DFT-PBEsol gives rhombohedral KIO₃ (R3c) (remark: doubtful) a c-axis lattice parameter of 15.50 Å.

PET-MAD-S 1.6 (machine-learned potential) gives rhombohedral In₃Al₂N₄As (R3m) a ΔEf of -0.41 eV/atom.

SCAN+rVV10 predicts that a neutral Al vacancy (5-fold site) in SrPtAl6 (P4/mmm) (32-atom cell, from the pure elements) (remark: doubtful: it includes the strain energy of another functional's geometry) has a defect formation energy of 1.44 eV.

DFT (r2SCAN) predicts that In substituting for Sn in tetragonal Mg₉GaSn₂ (P4/mmm) (1-in-8 replacement) has an a-axis length of 4.405 Å, a c-axis lattice parameter of 13.27 Å, a mean dopant-site bond length (CN = 12) of 3.140 Å and a ΔV/V (per-atom volumes) of 0.089 %.